We ran HSE12 on a sheet of AsP3 (Pm) (1 layer) (remark: doubtful) and found that its electron affinity is 3.7 eV.